{"formula": "Ba2Zr6BBr17", "sg": "I4/m", "xc": "r²SCAN+rVV10 shifted to the HSE06 gap", "refractive index in the long-wavelength limit": 2.41, "optical permittivity ε_opt": 5.80, "index of refraction at 589 nm": 2.60, "optical anisotropy Δn in the long-wavelength limit": 0.045, "birefringence (λ = 589 nm)": 0.087, "direct absorption onset at α = 1 μm⁻¹ [eV]": 1.62}
{"formula": "CrSeS", "sg": "P-6m2", "xc": "r²SCAN+rVV10 shifted to the HSE06 gap", "refractive index in the long-wavelength limit": 4.50, "optical permittivity ε_opt": 20.3, "index of refraction at 589 nm": 4.10, "optical anisotropy Δn in the long-wavelength limit": 1.761, "birefringence (λ = 589 nm)": 0.942, "direct absorption onset at α = 1 μm⁻¹ [eV]": 0.45}
{"formula": "C11H9Cl2N3O", "sg": "P-1", "xc": "r²SCAN+rVV10 shifted to the HSE06 gap", "refractive index in the long-wavelength limit": 1.81, "optical permittivity ε_opt": 3.29, "index of refraction at 589 nm": 1.86, "optical anisotropy Δn in the long-wavelength limit": 0.272, "birefringence (λ = 589 nm)": 0.326, "Abbe number V_d": 21}
{"formula": "orthorhombic HfWO4", "sg": "Cmmm", "xc": "r²SCAN+U shifted to the HSE06 gap", "refractive index in the long-wavelength limit": 2.29, "optical permittivity ε_opt": 5.23, "index of refraction at 589 nm": 2.30, "optical anisotropy Δn in the long-wavelength limit": 0.078, "birefringence (λ = 589 nm)": 0.097, "direct absorption onset at α = 1 μm⁻¹ [eV]": 1.43}
{"formula": "β-Mg3As2", "xc": "r²SCAN shifted to the HSE06 gap", "refractive index in the long-wavelength limit": 3.02, "optical permittivity ε_opt": 9.10, "index of refraction at 589 nm": 3.47, "optical anisotropy Δn in the long-wavelength limit": 0.131, "birefringence (λ = 589 nm)": 0.235, "direct absorption onset at α = 1 μm⁻¹ [eV]": 2.12}
{"formula": "rhombohedral Cs4CdBi2", "sg": "R-3m", "xc": "r²SCAN shifted to the HSE06 gap + SOC", "refractive index in the long-wavelength limit": 2.54, "optical permittivity ε_opt": 6.44, "index of refraction at 589 nm": 3.28, "optical anisotropy Δn in the long-wavelength limit": 0.604, "birefringence (λ = 589 nm)": 1.509, "direct absorption onset at α = 1 μm⁻¹ [eV]": 1.39}
{"formula": "monoclinic Rb3K2PuO6", "sg": "C2/m", "xc": "r²SCAN shifted to the HSE06 gap", "refractive index in the long-wavelength limit": 1.87, "optical permittivity ε_opt": 3.50, "index of refraction at 589 nm": 1.94, "optical anisotropy Δn in the long-wavelength limit": 0.020, "birefringence (λ = 589 nm)": 0.024, "Abbe number V_d": 14}
{"formula": "CsAlSi3O8", "sg": "P-1", "xc": "r²SCAN shifted to the HSE06 gap", "refractive index in the long-wavelength limit": 1.54, "optical permittivity ε_opt": 2.37, "index of refraction at 589 nm": 1.55, "optical anisotropy Δn in the long-wavelength limit": 0.006, "birefringence (λ = 589 nm)": 0.006, "Abbe number V_d": 82}
{"formula": "monoclinic Hg3PaSe2F6", "sg": "C2/m", "xc": "r²SCAN+rVV10 shifted to the HSE06 gap", "refractive index in the long-wavelength limit": 2.53, "optical permittivity ε_opt": 6.38, "index of refraction at 589 nm": 2.49, "optical anisotropy Δn in the long-wavelength limit": 0.378, "birefringence (λ = 589 nm)": 0.610, "direct absorption onset at α = 1 μm⁻¹ [eV]": 0.99}
{"formula": "rhombohedral SrZnAsBr", "sg": "R-3m", "xc": "r²SCAN+rVV10 shifted to the HSE06 gap", "refractive index in the long-wavelength limit": 2.55, "optical permittivity ε_opt": 6.49, "index of refraction at 589 nm": 3.01, "optical anisotropy Δn in the long-wavelength limit": 0.183, "birefringence (λ = 589 nm)": 0.593, "direct absorption onset at α = 1 μm⁻¹ [eV]": 2.12}
{"formula": "triclinic C15H19NO2", "sg": "P-1", "xc": "r²SCAN+rVV10 shifted to the HSE06 gap", "refractive index in the long-wavelength limit": 1.67, "optical permittivity ε_opt": 2.80, "index of refraction at 589 nm": 1.69, "optical anisotropy Δn in the long-wavelength limit": 0.096, "birefringence (λ = 589 nm)": 0.106, "Abbe number V_d": 53}
{"formula": "monoclinic CsCaBiO3", "sg": "P21/m", "xc": "r²SCAN+rVV10 shifted to the HSE06 gap", "refractive index in the long-wavelength limit": 1.95, "optical permittivity ε_opt": 3.79, "index of refraction at 589 nm": 2.02, "optical anisotropy Δn in the long-wavelength limit": 0.181, "birefringence (λ = 589 nm)": 0.236, "Abbe number V_d": 17}
{"formula": "tetragonal Fr2CaCl4", "sg": "I4/mmm", "xc": "r²SCAN+rVV10 shifted to the HSE06 gap", "refractive index in the long-wavelength limit": 1.65, "optical permittivity ε_opt": 2.72, "index of refraction at 589 nm": 1.67, "optical anisotropy Δn in the long-wavelength limit": 0.006, "birefringence (λ = 589 nm)": 0.006, "Abbe number V_d": 48}
{"formula": "Cs3GdSb2O6", "sg": "P-3m1", "xc": "r²SCAN shifted to the HSE06 gap", "refractive index in the long-wavelength limit": 1.89, "optical permittivity ε_opt": 3.58, "index of refraction at 589 nm": 1.95, "optical anisotropy Δn in the long-wavelength limit": 0.073, "birefringence (λ = 589 nm)": 0.087, "Abbe number V_d": 22}
{"formula": "orthorhombic LaPSe", "sg": "Pnma", "xc": "r²SCAN+rVV10 shifted to the HSE06 gap", "refractive index in the long-wavelength limit": 3.04, "optical permittivity ε_opt": 9.26, "index of refraction at 589 nm": 3.49, "optical anisotropy Δn in the long-wavelength limit": 0.158, "birefringence (λ = 589 nm)": 0.262, "direct absorption onset at α = 1 μm⁻¹ [eV]": 1.71}
{"formula": "Mn(OH)F", "sg": "R3m", "xc": "r²SCAN+U+rVV10 shifted to the HSE06 gap", "refractive index in the long-wavelength limit": 1.57, "optical permittivity ε_opt": 2.46, "index of refraction at 589 nm": 1.58, "optical anisotropy Δn in the long-wavelength limit": 0.024, "birefringence (λ = 589 nm)": 0.029, "Abbe number V_d": 51}
{"formula": "TlPt3O4", "sg": "Fm-3m", "xc": "r²SCAN shifted to the HSE06 gap", "refractive index in the long-wavelength limit": 3.08, "optical permittivity ε_opt": 9.47, "index of refraction at 589 nm": 3.59, "direct absorption onset at α = 1 μm⁻¹ [eV]": 2.39, "calculated absorption edge offset above E_g [eV]": 0.00, "direct absorption onset at α = 10 μm⁻¹ [eV]": 2.64}
{"formula": "Cs2PbZnCl6", "sg": "Fm-3m", "xc": "r²SCAN+rVV10 shifted to the HSE06 gap", "refractive index in the long-wavelength limit": 1.89, "optical permittivity ε_opt": 3.56, "index of refraction at 589 nm": 1.94, "Abbe number V_d": 22, "direct absorption onset at α = 1 μm⁻¹ [eV]": 4.38, "calculated absorption edge offset above E_g [eV]": 0.84}
{"formula": "rhombohedral AgPF6", "sg": "R-3m", "xc": "r²SCAN+rVV10 shifted to the HSE06 gap", "refractive index in the long-wavelength limit": 1.49, "optical permittivity ε_opt": 2.22, "index of refraction at 589 nm": 1.50, "optical anisotropy Δn in the long-wavelength limit": 0.010, "birefringence (λ = 589 nm)": 0.010, "Abbe number V_d": 110}
{"formula": "monoclinic Ag3OsCl2F6", "sg": "C2/m", "xc": "r²SCAN shifted to the HSE06 gap", "refractive index in the long-wavelength limit": 1.90, "optical permittivity ε_opt": 3.60, "index of refraction at 589 nm": 2.42, "optical anisotropy Δn in the long-wavelength limit": 0.166, "birefringence (λ = 589 nm)": 0.749, "direct absorption onset at α = 1 μm⁻¹ [eV]": 2.09}
{"formula": "LiTlCuF6", "sg": "P-31c", "xc": "r²SCAN shifted to the HSE06 gap", "refractive index in the long-wavelength limit": 1.62, "optical permittivity ε_opt": 2.63, "index of refraction at 589 nm": 1.65, "optical anisotropy Δn in the long-wavelength limit": 0.025, "birefringence (λ = 589 nm)": 0.037, "Abbe number V_d": 24}
{"formula": "trigonal RbHo(SeO4)2", "sg": "P-3", "xc": "r²SCAN shifted to the HSE06 gap", "refractive index in the long-wavelength limit": 1.62, "optical permittivity ε_opt": 2.62, "index of refraction at 589 nm": 1.64, "optical anisotropy Δn in the long-wavelength limit": 0.024, "birefringence (λ = 589 nm)": 0.025, "Abbe number V_d": 56}
{"formula": "rhombohedral LiBi2MnO6", "sg": "R3", "xc": "r²SCAN+U shifted to the HSE06 gap", "refractive index in the long-wavelength limit": 2.67, "optical permittivity ε_opt": 7.14, "index of refraction at 589 nm": 2.84, "optical anisotropy Δn in the long-wavelength limit": 0.174, "birefringence (λ = 589 nm)": 0.503, "direct absorption onset at α = 1 μm⁻¹ [eV]": 1.38}
{"formula": "ZnBeTe2", "sg": "Pmn21", "xc": "r²SCAN+rVV10 shifted to the HSE06 gap", "refractive index in the long-wavelength limit": 2.66, "optical permittivity ε_opt": 7.09, "index of refraction at 589 nm": 2.85, "optical anisotropy Δn in the long-wavelength limit": 0.036, "birefringence (λ = 589 nm)": 0.042, "direct absorption onset at α = 1 μm⁻¹ [eV]": 3.17}
{"formula": "CsKCd2F6", "sg": "P4/mmm", "xc": "r²SCAN shifted to the HSE06 gap", "refractive index in the long-wavelength limit": 1.52, "optical permittivity ε_opt": 2.30, "index of refraction at 589 nm": 1.53, "optical anisotropy Δn in the long-wavelength limit": 0.000, "birefringence (λ = 589 nm)": 0.000, "Abbe number V_d": 73}
{"formula": "triclinic C30H22Br8Cd2N4O12", "sg": "P-1", "xc": "r²SCAN+rVV10 shifted to the HSE06 gap", "refractive index in the long-wavelength limit": 1.81, "optical permittivity ε_opt": 3.26, "index of refraction at 589 nm": 1.85, "optical anisotropy Δn in the long-wavelength limit": 0.230, "birefringence (λ = 589 nm)": 0.261, "Abbe number V_d": 25}
{"formula": "orthorhombic SrNH", "sg": "Pnma", "xc": "r²SCAN shifted to the HSE06 gap", "refractive index in the long-wavelength limit": 2.01, "optical permittivity ε_opt": 4.03, "index of refraction at 589 nm": 2.08, "optical anisotropy Δn in the long-wavelength limit": 0.068, "birefringence (λ = 589 nm)": 0.084, "Abbe number V_d": 17}
{"formula": "monoclinic YCd4O(BO3)3", "sg": "Cm", "xc": "r²SCAN shifted to the HSE06 gap", "refractive index in the long-wavelength limit": 1.84, "optical permittivity ε_opt": 3.37, "index of refraction at 589 nm": 1.86, "optical anisotropy Δn in the long-wavelength limit": 0.052, "birefringence (λ = 589 nm)": 0.058, "Abbe number V_d": 43}
{"formula": "orthorhombic Na3SrEu2BiSb2", "sg": "Amm2", "xc": "r²SCAN+rVV10 shifted to the HSE06 gap", "refractive index in the long-wavelength limit": 2.95, "optical permittivity ε_opt": 8.70, "index of refraction at 589 nm": 3.16, "optical anisotropy Δn in the long-wavelength limit": 0.262, "birefringence (λ = 589 nm)": 0.361, "direct absorption onset at α = 1 μm⁻¹ [eV]": 1.16}
{"formula": "orthorhombic perovskite PrGaO3", "xc": "r²SCAN shifted to the HSE06 gap", "refractive index in the long-wavelength limit": 2.04, "optical permittivity ε_opt": 4.18, "index of refraction at 589 nm": 2.08, "optical anisotropy Δn in the long-wavelength limit": 0.035, "birefringence (λ = 589 nm)": 0.037, "Abbe number V_d": 45}
{"formula": "monoclinic Cu3Cr(PO4)4", "sg": "Pm", "xc": "r²SCAN shifted to the HSE06 gap", "refractive index in the long-wavelength limit": 2.38, "optical permittivity ε_opt": 5.66, "index of refraction at 589 nm": 2.69, "optical anisotropy Δn in the long-wavelength limit": 0.827, "birefringence (λ = 589 nm)": 1.126, "direct absorption onset at α = 1 μm⁻¹ [eV]": 1.52}
{"formula": "tetragonal Cs3LaI6", "sg": "P42/m", "xc": "r²SCAN+rVV10 shifted to the HSE06 gap", "refractive index in the long-wavelength limit": 1.90, "optical permittivity ε_opt": 3.60, "index of refraction at 589 nm": 1.96, "optical anisotropy Δn in the long-wavelength limit": 0.012, "birefringence (λ = 589 nm)": 0.013, "Abbe number V_d": 20}